Calculated properties

crystal & space group & case & theory & remark & result \\
\hline
cuprite (Cu2O) & - & H interstitial paired with Cl incorporated on the O sublattice (H_i–Cl_O), charge 0, atom: O with 4 Cu at 1.82 to 1.96 Å, 2.0 Å from the defect & r2SCAN ΔSCF & such values missed their lab check & ΔBE(O 1s) vs. defect-free bulk -0.46 eV; O 1s initial-state CLS vs. defect-free bulk -0.37 eV; final-state contribution to the O 1s core-level shift relative to the perfect crystal -0.09 eV \\
monoclinic (P21/c) HfO2 with Ba on 6.25% of the cation sites and Nb on 12.5% of the cation sites & - & stress-free, one quasi-random Hf26Nb4Ba2O64 cell & r2SCAN meta-GGA & not checked against measurements & mean optical dielectric constant 4.74 \\
gaseous AsH(OiPr)2 & - & name: diisopropoxyarsine & binary-encounter-Bethe (BEB) theory on G0W0 levels//ωB97X-D3(BJ) & not checked against measurements & total ionisation cross section σ_ion for 10 eV electrons 0.0344 Å²; total ionisation cross section σ_ion for 12 eV electrons 0.680 Å²; total ionisation cross section σ_ion for 15 eV electrons 2.94 Å²; total ionisation cross section σ_ion for 20 eV electrons 8.47 Å²; total ionisation cross section σ_ion for 30 eV electrons 16.7 Å²; total ionisation cross section σ_ion for 50 eV electrons 23.5 Å² \\
TaSi2 & #180 & Re impurity, rich limits from the elemental reference phases or the onset of spontaneous vacancy formation, neglecting secondary compound phases & optB86b-vdW on r2SCAN geometries & not checked against measurements & equilibrium activation energy for diffusion by the interstitial mechanism, relative to its most stable site (Ta-rich limit) 4.90 eV; equilibrium activation energy for diffusion by the interstitial mechanism, relative to its most stable site (Si-rich limit) 6.26 eV \\
bare bixbyite In2O3(111) & - & ligand transfer O* + CF4 → O-CF3* + F*, which hands F to a top In atom (originally bonded to 5 O), 1.78 nm² cell & r2SCAN+rVV10 & not checked against measurements & reactant adsorption energy before reaction (negative means binding) -0.36 eV \\
BuSH adsorbed on bare monoclinic ZrO2(-111) & - & coverage 0.75 per nm², reacted: split into C4H9S (on Zr) and H (on O), 1 S-H bond opened & r2SCAN+rVV10 & not checked against measurements; other products may be lower & ΔE_ads, reactive, from the gas phase (exothermic < 0) -1.76 eV \\
wurtzite ZnO & #186 & H interstitial paired with the Zn vacancy (H_i–V_Zn), overall spin moment 2 μB when the defect charge is +1, 1 μB when it is 0 & HISS & this method missed its lab check & (0/1+) level relative to the valence band maximum 0.76 eV; (0/1+) level's depth below the conduction band minimum 2.70 eV \\
P_Si–H complex near the Si(001)/SiO2 interface & - & z = 2.7 Å into Si, with z = 0 at interface 1 & HISS & one site in one model; includes a wider rearrangement of the stack; not checked against measurements & energy released on binding a free H atom, with the defect in charge state 0 both before and after 3.15 eV; binding energy referenced to a single H atom in vacuum (p-type limit with EF at the Si VBM, positive for exothermic binding) 2.42 eV; binding energy Eb with respect to a free H atom (EF at Si mid-gap, Eb > 0 if bound) 3.13 eV; Eb vs. free H atom (EF = EC of Si, positive if bound) 3.15 eV \\